Calculated properties

ScBiO4 (space group P2/c) was studied in r²SCAN+rVV10, without spin-orbit coupling, averaged at 300 K, over all directions, where its mean hole mass equals 2.98 mₑ.
Within r²SCAN, Hg3Hf5 (1 0 2) (space group P4/mmm) is found to have a work function of 3.67 eV.
Within r²SCAN, SnPd5Sc (1 1 3) (space group P4/mmm) is found to have a surface energy of 1.53 J/m2.
Within r²SCAN+rVV10, the (01-13) surface of 1T-SiTe2 (space group P-3m1) is found to have a surface energy of 0.18 J/m2.
ordered ScTe0.5S0.5 (space group R-3m) was studied in r²SCAN+rVV10, where its net moment equals 0.00 μB/atom.
Within r²SCAN, SnO5S (space group C2/c) is found to have a net moment of 0.00 μB/atom.
In experiments on InNa (Fd-3m), the density is 4.7 g/cm³ (B32). InNa (space group Fd-3m) was studied in r²SCAN+rVV10, where its density equals 4.76 g/cm³, its cohesive energy equals 2.13 eV/atom and its states at Fermi level equals 0.137 per eV per atom.
MgNb2Ru3 (space group P-3m1) was studied in r²SCAN, where its density equals 9.27 g/cm³, its energy above competing phases equals -53 meV/atom, its cohesive energy equals 5.98 eV/atom and its states at Fermi level equals 0.17 per eV per atom.
Al15Ge16SbO48 (space group P312) was studied in r²SCAN, where its bulk modulus equals 139 GPa.
Within DD-r²SCANH with spin-orbit coupling, ZrHfSeS5 (space group Pm) is found to have an excess of the least direct gap over the band gap by DD-r2SCANH of 0.10 eV.
Within r²SCAN, SmKF4 (space group Pnma) (remark: 4f moments left out) is found to have a net moment of 0.00 μB/atom.
Within r²SCAN, ZnNi4La2Ge3 (space group P-4m2) is found to have a shear modulus of 38 GPa and a Young's modulus of 103 GPa.
As measured, BaZnSe2O6 (monoclinic) has an optical gap of 3.8 eV. Within r²SCAN, BaZnSe2O6 (space group P21/c) is found to have a calculated band gap of 4.33 eV.
Within GGA-PBEsol, SrPdF4 (space group I4/mcm) is found to have an energy of formation of -2.56 eV/atom.
Ni3Co2Th (space group Cmmm) was studied in revTPSS, where its net moment equals 0.50 μB/atom.
Nb5S4 (1 3 0) (space group I4/m) was studied in r²SCAN, where its surface energy equals 1.10 J/m2.
wolframite-type TaGaO4 was studied in r²SCAN, where its volume equals 10.6 Å³/atom.
Within r²SCAN, Ni3La3Si (space group C2/m) is found to have a bulk modulus of 54 GPa.
Within HSE, IrTi3Sr4O12 (space group P4/m) is found to have an energy of formation of -2.88 eV/atom.
Ga3Zn3Ti (space group R-3m) was studied in r²SCAN, Reuss's bound at 300 K, where its Reuss bulk modulus at 300 K by r2SCAN equals 85.0 GPa.
Ni3MgP2 (space group C2/m) was studied in GGA-PBEsol, where its net moment equals 0.00 μB/atom.
Sc3AsN (space group Cmcm) was studied in r²SCAN, where its elongation of the equilibrium shape equals 1.17, its flatness of the equilibrium shape equals 1.1, its share of the equilibrium shape on its main form of face equals 29 %, its mean surface energy of the equilibrium shape equals 1.316 J/m², its formation energy of a 5 nm particle equals -1.325 eV per atom and its sphericity of the equilibrium shape equals 0.92.
Within HSE, RbC3O3 (space group C2/m) is found to have a calculated band gap of 1.55 eV.
Within r²SCAN, Hf16Sc7YN16 (space group Fmmm) (nonmagnetic calculation) is found to have a density of 10.17 g/cm³, a cohesive energy of 6.85 eV/atom and a states at Fermi level of 0.438 per eV per atom.